We ran r2SCAN with HSE06 band edges on YPt$_{3}$ in contact with InP(100) (remark: this method failed its lab check) and found that its electron Schottky barrier is 0.29 eV and its hole Schottky barrier is 1.04 eV.

We ran DFT (r2SCAN) on ZrIr$_{3}$ in contact with AlN(10-10) and found that its interface energy per unit area is 2.24 J m-2.

We ran r2SCAN+rVV10 with HSE06 band edges on cubic NdSe(100)/monoclinic V$_{2}$O$_{5}$(001) (remark: this method failed a lab check: a barrier's change between two metals on one substrate; 4f levels left out) and found that its electron Schottky barrier is 0.28 eV and its hole Schottky barrier is 2.55 eV.

We ran r2SCAN with HSE06 band edges on Sc$_{5}$Pb$_{3}$ in contact with Si(100) (remark: this method failed its lab check) and found that its electron Schottky barrier is 0.14 eV and its hole Schottky barrier is 0.98 eV.

When tetragonal NbP(101) on top of cubic InP(110) is calculated with r2SCAN+rVV10, the d$_{min}$ (film–substrate) is 2.50 Å and the interface dipole is 0.02 eV.

We ran DFT (r2SCAN) on Nb$_{3}$Mn/a-HfO$_{2}$ (remark: a learned potential made the glass) and found that its vacuum WF of the gate electrode with the dielectric removed is 3.789 eV and its work of separation with slabs frozen at the interface geometry is 3.170 J m-2.

We ran r2SCAN with hybrid band edges on amorphous Sr0.6Si0.4O1.4 on GaN (remark: a learned potential made the glass; this method failed a lab check: barrier for electrons) and found that its conduction-edge offset (insulator relative to the semiconductor) is 2.439 eV.

When an IrO$_{2}$(110) contact to monolayer SnS is calculated with r2SCAN+rVV10 (remark: the sheet didn't stay whole), the unrelaxed interfacial cleavage energy is 2.598 J m-2, the interfacial spacing is 1.534 Å, the work function Φ of the contact is 6.084 eV and the E$_{vac}$(with sheet) − E$_{vac}$(without sheet) is -1.810 eV.

We ran hybrid DFT (HSE06) on O_i at the Si$_{0.5}$Ge$_{0.5}$/Si(110) heterointerface (2D concentration of 1.19×10¹⁴ atoms per cm²) (remark: the alloy is an ordered stand-in) and found that its ΔE (interstitial in Si bulk minus main interface site) is 0.20 eV, its energy change on moving from the main interface site to an interstitial site in the interface is 0.00 eV and its energy of the interstitial configuration in the interior of the Si$_{0.5}$Ge$_{0.5}$ layer, measured from the primary interface site is -0.02 eV.

We ran r2SCAN+rVV10 on Pm-3m BaMoO3(111) on Pnma SrCO3(100) and found that its d$_{min}$ (film–substrate) is 2.23 Å and its interface dipole is 1.74 eV.

We ran r2SCAN+rVV10 on Ag(111)/Al-terminated Nb$_{2}$AlC(0001) and found that its interface separation energy is 2.60 J m-2, its work of adhesion W$_{ad}$ (at most 2γ_metal) is 2.48 J m-2, its Young–Dupré contact angle is 0 deg and its interfacial separation is 2.28 Å.

We ran r2SCAN+rVV10 with HSE06 band edges on R-3m RbNdSe2(0001) on P21/m PbTi3O7(001) (remark: 4f levels left out) and found that its E$_{v}$(film) - E$_{v}$(substrate) is 2.55 eV and its E$_{c}$(film) - E$_{c}$(substrate) is 1.77 eV.

When VB in contact with diamond(110) is calculated with r2SCAN with HSE06 band edges (remark: this method failed its lab check), the electron Schottky barrier is 4.31 eV and the hole Schottky barrier is 0.98 eV.

We ran r2SCAN+rVV10 on cubic CoGa(110) on top of orthorhombic VB(010) and found that its work of separation per unit area is 4.36 J m-2, its d$_{min}$ (film–substrate) is 2.09 Å and its ΔΦ (film relative to the substrate) is 1.04 eV.

When tetragonal CuAlS$_{2}$(110) on top of cubic SrSe(100) is calculated with r2SCAN+rVV10, the work of separation per unit area is 0.52 J m-2, the d$_{min}$ (film–substrate) is 2.48 Å and the interface dipole is 1.68 eV.

We ran r2SCAN+rVV10 on C15 ScNi$_{2}$(111) on top of delafossite PtCoO$_{2}$(0001) and found that its work of separation per unit area is 6.80 J m-2, its d$_{min}$ (film–substrate) is 2.56 Å and its ΔΦ (film relative to the substrate) is -1.46 eV.

We ran r2SCAN+rVV10 on tetragonal ZnGeAs$_{2}$(110) on top of cubic GaP(110) and found that its work of separation per unit interface area is 1.84 J m-2, its closest approach of atoms across the junction is 2.31 Å and its interface dipole is -0.07 eV.

We ran r2SCAN with hybrid band edges on SiGe$_{3}$ with an a-Dy$_{0.6}$Si$_{0.4}$O$_{1.7}$ overlayer (remark: a learned potential made the glass; this method failed its lab check; 4f levels left out) and found that its conduction-edge offset (insulator relative to the semiconductor) is 2.967 eV and its valence-edge offset (hole barrier) is 3.135 eV.

When Si with an a-Sc$_{0.7}$Sn$_{0.3}$O$_{1.65}$ overlayer is calculated with dielectric-dependent PBE0 (remark: a learned potential made the glass; this method failed its lab check), the calculated gate dielectric bandgap is 4.633 eV.

We ran r2SCAN+rVV10 on perovskite Ti$_{3}$AlC(100) on top of hexagonal MoTe$_{2}$(0001) (remark: this method failed a lab check: work of separation) and found that its work of separation per unit area is 1.03 J m-2.

We ran DFT (r2SCAN) on Os in contact with BeTe(001) and found that its interface energy per unit area is 2.39 J m-2.

When Fm-3m HfO2(110), distorted by relaxation, on P42/mnm IrO2(100) is calculated with r2SCAN+rVV10 (remark: an idealized interface; this method failed its lab check), the clamped-ion inverse interface capacitance is 2.4 m²/F and the EOT increase with ions held fixed is 0.8 Å.

When Mo$_{3}$Si in contact with GaAs(100) is calculated with r2SCAN with HSE06 band edges (remark: this method failed a lab check: a barrier's change between two contacts on one III–V crystal; this method failed a lab check: a barrier's change between two nitrides or other such compounds on Si or Ge), the electron Schottky barrier is 0.62 eV and the hole Schottky barrier is 0.60 eV.

When tetragonal GeO$_{2}$(110) on top of perovskite LaLuO$_{3}$(001) is calculated with r2SCAN+rVV10, the work of separation per unit area is 2.64 J m-2, the d$_{min}$ (film–substrate) is 1.80 Å and the interface dipole is 2.76 eV.